DFT results

crystal, space group, theory, density of states N(E) averaged over approximately EF ± 0.2 eV [states/eV per atom], average Fermi velocity [10⁵ m/s]
AgRh2Si, P4/mmm, LDA+SOC, 0.474, 5.073